Simulation summary

formula	system	theory	remark	energy difference from the polar Pca2_1 film, E − E_film(Pca2_1) [meV per formula unit]
Y-doped m-ZrO2 (P21/c), 6.25 cat% Y, with 1.56% compensating O vacancies	εxx = εyy = -2% referred to the polar phase's (001) plane, this phase's own lowest-energy orientation, one SQS realization, Zr30Y2O63	DFT-PBEsol	not checked against measurements	-26.4
monoclinic polymorph of HfO2 (space group P21/c)	coherent with the (111) plane of the polar phase at -1% biaxial strain, in its own most stable orientation	HSE06 on r2SCAN+rVV10 geometries	not checked against measurements; the monoclinic phase is strongly distorted	-4.7
tetragonal (P42/nmc) ZrO2 with Al on 6.25% of the cation sites and compensating vacancies on 1.56% of the O sites	clamped to the polar phase's (111) plane at +1% biaxial strain, in its own lowest orientation, one quasi-random Zr30Al2O63 cell	r2SCAN+rVV10	this method missed its lab check	4.3
monoclinic P21/c HfO2 doped with 6.25% Ce on the cation sites	εxx = εyy = +3% referred to the polar phase's (111) plane, this phase's own lowest-energy orientation, one SQS realization, Hf30Ce2O64	DFT (LDA)	not checked against measurements	-46.0
Ca-doped antipolar orthorhombic Pbca Hf0.5Zr0.5O2 with 3.12% Ca on the cation sites and 1.56% charge-compensating O vacancies on the O sites	εxx = εyy = +1% referred to the polar phase's (001) plane, this phase's own lowest-energy orientation, one SQS realization, Zr16Hf15CaO63	HSE06 on r2SCAN+rVV10 geometries	not checked against measurements	-11.3
polar orthorhombic (Pca21) Hf0.5Zr0.5O2 with Ti on 6.25% of the cation sites	clamped to the polar phase's (001) plane at 0% biaxial strain, in its own lowest orientation, one quasi-random Hf15Zr15Ti2O64 cell	r2SCAN+rVV10	not checked against measurements	0.0
antipolar orthorhombic (Pbca) HfO2 with Sr on 3.12% of the cation sites and compensating vacancies on 1.56% of the O sites	clamped to the polar phase's (111) plane at -2% biaxial strain, in its own lowest orientation, one quasi-random Hf31SrO63 cell	DFT-PBEsol	not checked against measurements	-24.1
Ca-doped antipolar orthorhombic Pbca ZrO2 with 3.12% Ca on the cation sites and 1.56% charge-compensating O vacancies on the O sites	εxx = εyy = -2% referred to the polar phase's (001) plane, this phase's own lowest-energy orientation, one SQS realization, Zr31CaO63	HSE06 on r2SCAN+rVV10 geometries	not checked against measurements	-33.7